Computed values

rubidium copper telluride RbCuTe (space group P63/mmc) by r2SCAN+rVV10 => mass per unit volume 5.07 g/cm3, formation energy with respect to competing phases 11 meV per atom, E_coh per atom 3.17 eV atom⁻¹
radium copper tungsten oxide Ra2CuWO6 (space group I4/mmm) by r2SCAN => mean atomic volume 14 Å^3/atom
strontium cadmium hafnium oxide SrCdHf2O6 (space group R3) by HSE06 => computed minimum direct band gap 5.39 eV
bismuth copper tungsten oxide BiCuW2O8 (space group P-1) by PBE => formation energy per atom -1.7 eV atom⁻¹
LiBe2H5 (space group C2221) by PBE => formation energy per atom -0.1 eV atom⁻¹
LaTe2 (space group P21/c) by r2SCAN+rVV10 => formation energy per atom -1.6 eV atom⁻¹
LaCo3 (space group P63/mmc), double counting: fixed, kelvin: 600 by PBEsol+DMFT at 600 K with a fixed double counting, paramagnetic => Eg (DMFT, paramagnetic) 0.0 eV, m*/m_DFT from DMFT 2.4, coefficient of the T-linear electronic heat capacity per formula unit in DMFT 71.0 mJ/(mol K²), maximum persistent local magnetic moment along one axis in the paramagnetic state (DMFT) 0.9 Bohr magnetons, largest instantaneous local magnetic moment along one axis from DMFT 1.63 Bohr magnetons
MgZrAu2 intermetallic (space group Fm-3m) by r2SCAN => shear modulus 35 GPa, Young's modulus E 96 GPa
BaPaOF5 (space group C2) by r2SCAN => formation energy per atom -4.1 eV atom⁻¹
CsLuSI2 (space group Pnma) by PBE => mean atomic volume 41 Å^3/atom
Tm2In intermetallic (space group Cmmm) by r2SCAN (remark: 4f levels left out) => computed Eg 0.0 eV
rubidium bismuth fluoride RbBiF6 (space group R-3m) by PBE => formation energy per atom -2.2 eV atom⁻¹
lanthanum iron bismuth antimonide La3FeBi3Sb3 (space group C2) by the learned potential PET-OMATPES, at its own relaxed structure and not DFT's => mean atomic volume of the MLFF-optimized structure 30.75 Å^3/atom, formation energy from a machine learning potential at its own optimized geometries -0.809 eV atom⁻¹, formation energy with respect to competing phases, with relaxations and energies from the same ML interatomic potential 109 meV per atom
manganese iron phosphide Mn3FeP4 (space group Cc) by r2SCAN => formation energy per atom -0.5 eV atom⁻¹
(H3O)KSO4 (space group P21/c) by r2SCANh => computed minimum direct band gap 7.06 eV, mass per unit volume 2.30 g/cm3
silver manganese fluoride Ag3Mn2F7 (space group Cm), start: HSE06 by G0W0@HSE06 => Eg (G0W0/HSE06) 4.02 eV, G0W0/HSE06 lowest spin-allowed direct bandgap 4.20 eV, spin splitting of the conduction band edge (HSE06+G0W0) 0.00 eV, VBM exchange splitting ΔEex (G₀W₀/HSE06) 0.08 eV
NaV2F5 (space group Imm2) by r2SCAN+U => mass per unit volume 3.64 g/cm3, formation energy with respect to competing phases 48 meV per atom
CaInBr3 (space group Cmcm) by G0W0 with the Bethe-Salpeter equation (from r2SCAN) (remark: estimated for the indirect exciton, with the direct one at 4.78 eV) => computed optical band gap (G0W0-BSE) 4.49 eV
Mg2AlSi2N5 (space group Cmc21), no spin by r2SCAN => formation energy per atom -1.3 eV atom⁻¹
EuI2 (space group P21/c) by r2SCAN+rVV10 => mass per unit volume 5.64 g/cm3, formation energy with respect to competing phases -251 meV per atom, E_coh per atom 3.62 eV atom⁻¹ [measured: density = 5.5 g/cm³ (monoclinic, 298 K)]
Li2NiGeO4 (space group Imma) by r2SCAN => largest atom-resolved magnetic moment 1.56 Bohr magnetons, net magnetization 0.00 T, energy advantage of parallel spin alignment over the best alternative arrangement -187 meV per magnetic atom
RbCuMnTe2 (space group Cmme) by r2SCAN+rVV10 => mean atomic volume 28 Å^3/atom
SiAsH (space group R-3), start: r²SCAN by GW (G0W0@r2SCAN) => computed Eg 3.2 eV
Np2Zn17 (space group R-3m) by r2SCAN => formation energy per atom -0.2 eV atom⁻¹
cesium palladium phosphide CsPd2P2 (space group Cmcm) by r2SCAN => formation energy per atom -0.6 eV atom⁻¹
magnesium manganese selenide Mg3MnSe4 (space group P-4m2) by r2SCAN+rVV10 => mass per unit volume 3.59 g/cm3, formation energy with respect to competing phases 27 meV per atom, E_coh per atom 3.78 eV atom⁻¹
potassium nickel oxide K5Ni2O6 (space group Cm) by r2SCAN => net magnetic moment μ 0.1 μB/atom
niobium rhodium antimonide NbRhSb (space group F-43m) by r2SCAN => B 164 GPa, shear modulus 46 GPa, Young's modulus E 126 GPa
thulium silver telluride TmAgTe2 (space group P3m1) by r2SCAN+rVV10 (remark: 4f moments left out) => net magnetic moment μ 0.0 μB/atom
NaHS (space group R3m) by r2SCAN => shear modulus 10 GPa, Young's modulus E 26 GPa
manganese iron cobalt boride MnFe2CoB4 (space group Pm) by r2SCAN => mean atomic volume 8 Å^3/atom
silver selenide Ag2Se (space group R-3) by r2SCAN => formation energy per atom -0.1 eV atom⁻¹ [measured: Ag2Se (P212121): formation enthalpy = -38 kJ/mol, or -0.131 eV/atom (298 K)]